DFT results

formula	system	theory	remark	result
HOCl + SiH2(GeH3)2 reaction yielding HCl + SiH2(GeH3)(OGeH3) in water	undissociated species, c = 1 mol/L, pure H2O as implicit solvent only	PBE0-D3(BJ)/SMD//B3LYP-D4	checked against only a few measurements	free energy of reaction ΔGr (T = 25 °C) -313.2 kJ mol⁻¹
gas-phase dissociation Ge(OH)(dmamp)⁺ → Ge(OH)⁺ + dmamp	dmamp: 1-dimethylamino-2-methyl-2-propoxo	ωB97M-V//ωB97X-D3(BJ)	not checked against measurements	energy change on dissociation at 0 K 3.69 eV
Si(110), with one H on each top Si atom	etch step (*Si)(*SiH)2SiH + H2(g) → (*SiH)2SiH2 + *SiH (H2 breaking the Si-Si back bond), 1.25 nm² cell	r²SCAN+rVV10	-	ZPE correction to Ea (adsorbed state → TS) 0.03 eV; zero-point vibrational energy (ZPVE) contribution to the transition state energy relative to isolated reactants 0.06 eV; ZPE correction to the reactant adsorption energy 0.03 eV; ΔZPE_rxn (separated reactants → product) 0.14 eV
germanium (Ge)	germanium vacancy next to substitutional nitrogen, at the measured lattice, charge -3, atom: Ge with 1 N at 1.95 Å and 3 Ge at 2.47 to 2.53 Å, 2.0 Å from the defect	PBEsol ΔSCF on r²SCAN geometries	such values missed their lab check; one k-point can split like atoms by about 0.3 eV; less sure, as charge may have moved towards the hole	change in germanium 2p binding energy from its perfect-crystal value -0.05 eV
single Au adatom at an A step (with a square microfacet) of Al(111)	-	transition-state theory on RPBE with r²SCAN+rVV10's prefactor	the same calculation in r2SCAN+rVV10 missed its lab check on barriers	rate constant k(25 °C) per path for hops along the step's lower edge 520000 s⁻¹; rate constant k(100 °C) per path for hops along the step's lower edge 1.1e+07 s⁻¹; rate constant k(250 °C) per path for hops along the step's lower edge 3.9e+08 s⁻¹; rate constant k(400 °C) per path for hops along the step's lower edge 2.7e+09 s⁻¹
polar orthorhombic (Pca21) Hf0.5Zr0.5O2 with Gd on 6.25% of the cation sites and compensating vacancies on 1.56% of the O sites	(111) film at 0% biaxial strain, one quasi-random Hf15Zr15Gd2O63 cell	PBEsol	not checked against measurements	⟨ε^S⟩, static relative permittivity 24.5; static dielectric constant normal to the film at fixed strain 24.2; mean electronic dielectric constant 5.26; κ along the long axis a (static, fixed strain) 21.2; κ along b (static, fixed strain) 26.3; κ along the polar axis c (static, fixed strain) 25.9
gas-phase dissociative ionization e⁻ + SiH2(SMe) → SiH(SMe)⁺ + H + 2 e⁻	-	r²SCAN-D4//ωB97X-D3(BJ)	not checked against measurements	thermochemical threshold Eth(0 K) 10.68 eV
W (110), bare	bis(cyclopentadienyl)dihydridomolybdenum adsorbed on a full inhibitor layer of acetylacetone (enol) (bound by Hacac → C5H7O2* + ½ H2; 2.7 per nm²), lateral cell area: 1.48 nm²	transition-state theory on r²SCAN+rVV10	not checked against measurements; with estimated vibrations	kB T² d ln k_des/dT for molecular desorption at 250 °C 0.46 eV; lg(A/s⁻¹) for desorption of the undissociated molecule, T = 250 °C 17.0; log10 of the rate constant for non-dissociative desorption in s⁻¹ at 150 °C 11.5; log10 of the rate constant for non-dissociative desorption in s⁻¹ at 250 °C 12.6
In-Ga-Zn oxide (amorphous, 1:3:6 metal atomic ratio)	Zn atom (bonded to 4 O and 1 H; to 4 O without the defect; 2.22 Å from the defect) at an O vacancy holding one H (charge -1; as H on metal; the missing O was bonded to 2 Ga and 2 Zn; nearest metals Ga at 1.3 Å, Zn at 1.8 Å, Zn at 2.0 Å, Zn at 3.1 Å and Ga at 3.6 Å)	r2SCAN	not checked against measurements; a learned potential made the glass; metals trap two of the electrons, and in HSE06 such forms are almost never as stable as charge +1; includes a lasting rearrangement of the glass; without the cell's charged background, about 0.2 eV higher per unit of positive charge; with the core hole its sign may differ	initial-state Zn 1s core-level binding energy shift relative to the Zn average in the defect-free film -0.05 eV; initial-state zinc 1s core-electron binding energy minus that of the same atom without the defect -0.02 eV
Ga-substituted wurtzite Al0.75Sc0.25N (8.33% cation-site substitution)	(0001) thin film under +1% biaxial strain, one quasirandom Al32Sc12Ga4N48 supercell	r²SCAN+rVV10	-	mean Born effective charge of Al, ⊥ c 2.62 e; mean c-axis Born effective charge of Al 2.75 e; mean Born effective charge of Ga, ⊥ c 2.66 e; mean c-axis Born effective charge of Ga 2.78 e; mean Born effective charge of Sc, ⊥ c 2.98 e; mean c-axis Born effective charge of Sc 3.29 e
cobalt adatom on iridium (111)	-	PBEsol	the same calculation in r2SCAN+rVV10 missed its lab check on metal adatoms	Eb of the adatom relative to the free atom (negative = bound) -4.646 eV
hexagonal wurtzite Al0.67Sc0.33N with compensating cation and N vacancies at sublattice site fractions of 2.08% and 2.08% respectively	zero stress, single Al31Sc16N47 SQS, lowest-energy unconstrained switching path found, 48 f.u. reversed	r2SCAN	not checked against measurements	polarization reversal barrier 43.6 meV per formula unit
OH-terminated amorphous HfO2 (6.7 OH nm⁻²)	reaction [C4H4N]* + HfCl4 → Cl* + [C4H4N]HfCl3 at a full inhibitor layer of pyrrole (bound by pyrrole + OH* → C4H4N* + H2O; 3.3 per nm²), 1.19 nm² supercell, gas pressure 10 Pa	transition-state theory on HSE06-D3(BJ)//r²SCAN+rVV10	not checked against measurements; from a constrained structure, not a true saddle; in the adsorbed product the ligand only bridges to the surface; one patch of a glass that a learned potential made; other bonds change too; the products lie above the transition state; with estimated vibrations	lg(k_rev/s⁻¹), T = 250 °C 7.8
interstitial O2 molecule in amorphous In-Ga-Zn oxide (In:Ga:Zn = 5:1:3)	adjacent to a void, where the charge 0 state is a triplet O2 molecule with no metal bound to either O	DD-PBE0	a learned potential made the glass; not checked against measurements, and a related check on crystals missed; one site in one model	effective correlation energy U 0.40 eV
beta-silicon nitride	interstitial hydrogen next to phosphorus incorporated on the silicon sublattice, charge -1, spin 1/2, about C1 symmetry, nucleus: Si with 4 N at 1.74 to 1.75 Å, 3.0 Å from the atom with the most spin	HSE06	this charge is never the stable one; the isotropic part lacks core polarization	Fermi-contact hyperfine coupling a for silicon-29 -33.2 MHz; anisotropic ²⁹Si hyperfine constant b (A∥ = a + 2b) -1.69 MHz
the Σ3 (111)[1-10] symmetric tilt grain boundary in diamond-cubic C	-	HSE06	not checked against measurements	work of separation, W_sep 10.58 J m⁻²